Simulation summary

intermetallic Fe₂Pt₆CuAg [Cm, no. 8] by DFT-PBEsol -> formation energy -0.09 eV/atom
NbB₁₂ (niobium boride) [Fm-3m, no. 225] by LAK -> formation energy -0.04 eV/atom
C5FeTe5 [C2/c] by DFT-HSE06 (remark: doubtful: it includes the strain energy of another functional's geometry) -> formation energy 1.54 eV/atom
intermetallic ScCo₅ [P6/mmm, no. 191] by AM05 (remark: doubtful: it includes the strain energy of another functional's geometry) -> formation energy -0.07 eV/atom
In₂AlNAs₂ [Imm2, no. 44] by DFT-PBEsol -> formation energy -0.16 eV/atom
Li₆PO₅Cl [F-43m, no. 216] by DFT (LDA) -> formation energy -2.46 eV/atom
ReRu3Co2 [Amm2] by DFT-r2SCAN -> formation energy 0.10 eV/atom
intermetallic TiTaCo₄Pt₂ [Pmm2, no. 25] by DFT-PBEsol -> formation energy -0.46 eV/atom
AuPF₆ [Fm-3m, no. 225] by SevenNet-0 (machine-learned potential) -> formation energy -1.90 eV/atom
intermetallic TiMnIrPt [Pmmm, no. 47] by DFT-PBEsol -> formation energy -0.65 eV/atom
intermetallic Ta₂AuAg [Pmma, no. 51] by MS-PBEl (remark: doubtful: it includes the strain energy of another functional's geometry) -> formation energy 0.05 eV/atom
Ag2Au2Sn [P3m1] by DFT-PBEsol -> formation energy 0.06 eV/atom
Zr₄NiIrGe₂Si₂ [Cm, no. 8] by DFT-r2SCAN -> formation energy -0.97 eV/atom
B₄P₃Bi [Amm2, no. 38] by DFT (LDA) -> formation energy 0.03 eV/atom
Ag₂AuSbTe₄ [I-42m, no. 121] by MACE-MPA-0 (machine-learned potential) -> formation energy -0.05 eV/atom
Cd4SSe2Te [P4/mmm] by DFT-PBEsol -> formation energy -0.41 eV/atom